First-principles data

MgLu3N (space group Pm-3m, No. 221) by TPSS → calculated band gap 0.0 eV
Al6AsSb5 (space group Pmm2, No. 25) by rMS-RPBEl → calculated band gap 1.1 eV